Calculated properties

HfO2:La,Nb (6.25 and 6.25 cat%, respectively) in the monoclinic P21/c phase (in-plane cell vectors of the polar phase's (001) plane scaled by +2% biaxial strain, own orientation of lowest energy, one special quasi-random Hf28La2Nb2O64 cell) was studied in r²SCAN+rVV10, where its mean qB(La) equals 2.14 e, its mean qB(Hf) equals 2.72 e, its mean qB(Nb) equals 2.88 e and its mean qB(O) equals -1.35 e.
the gas-phase ion-pair formation e⁻ + Nb(O)Me3 → NbMe3⁺ + O⁻ + e⁻ was studied in B2GP-PLYP-D3(BJ)//ωB97X-D3(BJ) (remark: not checked against measurements), where its Eth (thermochemical, 0 K) equals 13.24 eV.
Within rev-vdW-DF2, the transition state for diffusion of C into the Ru(10-10) surface (1.4 C atoms/nm², between its most stable site up to 2.15 Å deep and that 2.15 to 4.3 Å deep) is found to have a vertical position of C above the clean surface's outermost atoms of -2.85 Å, a C–Ru NN distance of 1.84 Å and an atoms-in-molecules (AIM) charge of carbon of -0.61 e.
the gas-phase reaction Rh(CH2CHCH2)(CO)2 + HI → RhI(CO)2 + CH3CHCH2 was studied in ωB97M-V//ωB97X-D3(BJ) (remark: this method missed its lab check on transition metals' reaction enthalpies), where its H(products) − H(reactants) at 298 K equals 0.7 kJ mol⁻¹, its molar Gibbs energy change on reaction at 100 °C and a pressure of 1 bar equals -15.3 kJ mol⁻¹, its molar Gibbs energy change on reaction at 200 °C and a pressure of 1 bar equals -19.3 kJ mol⁻¹, its molar Gibbs energy change on reaction at 300 °C and a pressure of 1 bar equals -23.2 kJ mol⁻¹ and its molar Gibbs energy change on reaction at 400 °C and a pressure of 1 bar equals -26.9 kJ mol⁻¹.
The arsenic-vacancy pair (AsN–VGa) in wurtzite gallium nitride (space group P63mc) (total magnetic moment 1 μB for q = -2 and 0 μB for q = -3) was studied in DD-r²SCAN (remark: such values missed their lab check), where its lattice relaxation energy in charge state -2, starting from the relaxed structure of charge state -3 equals 0.50 eV, its Huang–Rhys S of the final charge state -2 after a vertical transition at the geometry of charge state -3 equals 13, its effective vibrational quantum ħΩ at charge -2 along the generalized coordinate Q between charge states -2 and -3 equals 31 meV, its lattice relaxation energy in charge state -3, starting from the relaxed structure of charge state -2 equals 0.51 eV, its Huang–Rhys S of the final charge state -3 after a vertical transition at the geometry of charge state -2 equals 14 and its effective vibrational quantum ħΩ at charge -3 along the generalized coordinate Q between charge states -2 and -3 equals 30 meV.
An H atom (neighbours Zn at 1.84 Å (which has 4 O), In at 2.00 Å (5 O), In at 2.07 Å (4 O); nearest O at 2.53 and 2.76 Å; H at 2.19 Å) at an O vacancy holding two H (charge 0; as two H on metals; the missing O was bonded to 2 In, 1 Ga and 1 Zn; nearest metals Zn at 2.0 Å, Ga at 2.4 Å, In at 2.5 Å, In at 2.5 Å and Ga at 3.3 Å) in a-InGaZnO4 (low density, 4.75 g/cc) was studied in r2SCAN meta-GGA (remark: such values missed their lab check, which had only other elements; a learned potential made the glass; the sign means little, as η is near 1), where its ²H quadrupole coupling constant C_Q equals -0.034 MHz and its EFG asymmetry parameter η equals 0.94.
The reaction HfCpCl3 → C5H4Cl3Hf* + H* (by C-H scission; HfCpCl3 = trichloro(cyclopentadienyl)hafnium) on bare (110) face of tungsten (A = 1.13 nm² per cell) was studied in r²SCAN+rVV10 (remark: this method missed its lab check on barriers; a lower path may exist; the adsorbed molecule has a nearly broken bond), where its Ea from the adsorbed state equals 0.39 eV.
Within ωB97M-V//ωB97X-D3(BJ), the gas-phase dissociation BH3(thf) → BH3 + THF (thf: tetrahydrofuran) (remark: not checked against measurements) is found to have a dissociation energy at 0 K of 0.86 eV.
Within RPBE, diffusion of the Ni self-interstitial along the metastable form of the coincidence interface of Si-terminated NiSi2(111) with N-terminated TiN(111) (domain-matched at 7:12 surface unit cells, 10.9° twist, TiN carrying strains of -2.8% and -2.8%) (remark: the same calculation in r2SCAN missed its lab check; an idealized interface; the defect's lowest form includes an antisite, and might come apart; the clean interface may be only metastable) is found to have a segregation energy relative to the same defect in bulk NiSi2 (negative = favourable) of -1.77 eV.
gaseous GeMe(NH2)2 (name: diamido(methyl)germanium) was studied in binary-encounter-Bethe (BEB) theory on Hartree-Fock orbitals with an ωB97M-V threshold (remark: not checked against measurements), where its Maxwellian electron-impact ionization rate coefficient at Te = 2 eV equals 6.4e-16 m³/s, its Maxwellian electron-impact ionization rate coefficient at Te = 3 eV equals 3.6e-15 m³/s, its Maxwellian electron-impact ionization rate coefficient at Te = 5 eV equals 1.8e-14 m³/s and its Maxwellian electron-impact ionization rate coefficient at Te = 10 eV equals 8.5e-14 m³/s.
the short-circuited RuO2(100)/Pca2_1-HfO2(001)/RuO2(100) heterostructure with each electrode terminated by its O plane (8 cation planes thick, rutile RuO2 strained to fit the film, abrupt single-domain model, polarization counted from cubic fluorite, at the interface that the polarization points toward) was studied in r²SCAN+rVV10 (remark: not checked against measurements; an electrode reconstructed; the film reconstructed here), where its interfacial Hf–Ru contact density (Hf in the film, Ru in the electrode) equals 15.3 per nm², its minimum d(Hf–Ru) across the interface (film Hf, electrode Ru) equals 2.68 Å and its ⟨d⟩ of Hf(film)–Ru(electrode) contacts equals 3.27 Å.
one Sn atom on defect-free freestanding single-layer 1H-MoTe2 (adsorbed state, 63-atom supercell of the sheet) was studied in HSE06+rVV10 on r²SCAN+rVV10 geometries, where its ε_HOMO relative to E_vac on the atom's side equals -4.74 eV and its bottom empty electronic level, measured from the vacuum level on the side where the atom sits equals -3.77 eV.
Within HSE06-D3//r²SCAN+rVV10, adsorbed NF3 on the clean p(2×2)-reconstructed Si0.5Ge0.5(100) surface with buckled dimers (coverage 0.82 per nm², reacted: split into NF (on Ge and Si), F (on Si) and F (on Ge), 2 F-N bonds opened) (remark: the same calculation in r2SCAN+rVV10 missed its lab check; one random arrangement of the alloy; other products may be lower) is found to have a reactive adsorption energy E_ads vs. gas-phase adsorbate (more negative = stronger binding) of -7.53 eV.
F on O's site next to N on O's site in bixbyite In2O3 (space group Ia-3) (in its lowest form at each charge) was studied in r2SCAN meta-GGA (remark: the pair may not be bound; its two charges lie on unlike sites or axes; not checked against measurements), where its (2+/+) CTL above the VBM equals 0.41 eV, its pressure derivative of the (+2/+1) level position above the valence-band maximum equals -6 meV/GPa and its rate of change with pressure of EC − ET for the (+2/+1) level equals 40 meV/GPa.
Within r²SCAN+rVV10, a free-standing (-101) slab of monoclinic (P21/c) Hf0.5Zr0.5O2 with 8 cation layers (alternately stacked Hf and Zr planes, 2 F replacing one O at a coverage of 2 substitution(s) per 35 Å² cell on each face) (remark: not checked against measurements) is found to have an out-of-plane distance between metal-ion layers 1 and 2, numbered from each free surface and averaged over the two of 1.985 Å, an out-of-plane distance between metal-ion layers 2 and 3, numbered from each free surface and averaged over the two of 1.988 Å, an out-of-plane distance between metal-ion layers 3 and 4, numbered from each free surface and averaged over the two of 1.980 Å and an out-of-plane distance between metal-ion layers 4 and 5, numbered from each free surface and averaged over the two of 1.983 Å.
Within DFT (PBEsol), layered hexagonal (held flat) GaN with Sc on 25% of the cation sites (clamped to the wurtzite phase's (0001) plane at -2% biaxial strain, one quasi-random Ga36Sc12N48 cell) (remark: not checked against measurements) is found to have a total energy difference with respect to the wurtzite-phase film of 482.2 meV per formula unit.
Within r2SCAN meta-GGA, a Zn atom (bonded to 3 O and 1 H; to 4 O without the defect; 1.67 Å from the defect) at interstitial H (charge -1; as H on metal; nearest metals Zn at 1.6 Å, Zn at 1.7 Å, Ga at 3.1 Å, In at 3.3 Å and In at 3.3 Å) in amorphous 3:1:2 indium-gallium-zinc oxide (remark: not checked against measurements; a learned potential made the glass; usually not the lowest form at this charge; without the cell's charged background, about 0.2 eV higher per unit of positive charge; with the core hole its sign may differ) is found to have an initial-state Zn 1s core-level shift (CLS) from the mean Zn binding energy in the defect-free film of -0.19 eV and an initial-state contribution to the Zn 1s binding energy shift, referenced to the same atom with no defect present of -0.23 eV.
In(OH)F(H2O)–NHIn(OH)2(H2O) + H3O⁺(aq) (In–N acid hydrolysis, InN cluster model) (with 3 extra water molecules treated explicitly, 1 mol L⁻¹ etchant, via hydrolysis) was studied in PBE0-D3(BJ)/SMD//B3LYP-D4 (remark: this method missed its lab check; includes the metal's uptake of water; the metal may hold too few waters; forms with a further bridge, which can be much lower, were left out), where its relative Gibbs energy of the pre-reactive complex (25 °C, separated reactants as zero) equals -58.2 kJ mol⁻¹, its Gibbs energy of the transition state relative to the separated reactants (In-N breaks and 2 H transfers, 25 °C) equals 10.4 kJ/mol and its ΔGPC relative to isolated reactants (T = 25 °C) equals -56.8 kJ mol⁻¹.
Within r²SCAN+rVV10, the band of the umbrella of CH3 bonded to N (6 modes per cell) at the reacting site after the step Ge-H* + Hf(NMe2)4 → Ge-Hf(NMe2)3* + HNMe2 on Ge(100)-(2×1), with one H on each dimer atom (1.3 nm² cell) (remark: the product may have lower forms) is found to have an intensity-weighted average harmonic wavenumber of 1445 cm⁻¹ and a harmonic freq. (deuterated, H → D) of 1095 cm⁻¹.
Within r²SCAN+rVV10//rev-vdW-DF2, atomic H adlayer on Co/Si-terminated CoSi(100) (in-plane cell area 1.17 nm²) (remark: not checked against measurements; the surface itself rearranges; the slab's lower magnetic state isn't used) is found to have an average formation energy per adsorbate with respect to H2 gas, 23.9 adsorbates/nm² of -0.08 eV.
The reaction [C5H7O2]* + Ru(C6H6)(chd) → [C5H7O2]Ru(C6H6)* + chd (Ru(C6H6)(chd) = (benzene)(1,3-cyclohexadiene)ruthenium) at a full inhibitor layer of acetylacetone (enol) (bound by Hacac + NH2* → C5H7O2* + NH3; 3.4 per nm²), less one molecule per cell, on a-Si3N4 surface bearing 4.3 NH2 groups and 4.3 NH groups per nm² (cell footprint 1.16 nm², gas pressure set to 10 Pa) was studied in transition-state theory on r²SCAN+rVV10 (remark: not checked against measurements; from a constrained structure, not a true saddle; its edge-sharing tetrahedra may be unusually reactive; one patch of a glass that a learned potential made; the slab has a lower form; the true top may be higher; with estimated vibrations), where its log10 of the net rate per site in s⁻¹ at 150 °C, ignoring competing reactions equals -25.3, its log10 of the net rate per site in s⁻¹ at 250 °C, ignoring competing reactions equals -20.6 and its log10 of the net rate per site in s⁻¹ at 350 °C, ignoring competing reactions equals -17.4.
The reaction Si-Si + NH3 → Si-NH2 + H-Si of one molecule with one Si-Si bond in amorphous SiC:H dielectric whose H atomic fraction is 42% (represented by Si40C44H60) (attack on one representative Si center with 1 H, 1 C and 2 Si neighbors, breaking its 2.33 Å bond to Si with 3 C and 1 Si neighbors at 99°, 103° and 114° to that bond) was studied in r²SCAN+rVV10 (remark: barely checked against measurements; the glass is a bond-switching model; other bonds change too; probably about 0.2 eV too low, to judge by coupled cluster on molecules), where its activation energy relative to the molecule's lowest-energy state next to the bond equals 1.70 eV.
the reaction Al(iPr-amd)I* → AlI* + iPr-amd* on Al/Co-terminated CoAl(110) (iPr-amd: N,N'-diisopropylacetamidinate) was studied in rev-vdW-DF2 (remark: this method missed its lab check; a bond is so stretched that an adsorbate may be little more than its pieces; the program warned about an electronic state; the barrier may be far too high, as the path may not begin at the reactant's lowest pose), where its energy barrier for the surface reaction from the adsorbed initial state equals 1.57 eV.
*NH3 + *O → *NH2 + *OH on the mixed Al/Sc-terminated Al3Sc(111) surface was studied in RPBE//rev-vdW-DF2 (remark: not checked against measurements), where its reaction energy E_rxn, non-interacting separate adsorbates equals 0.80 eV.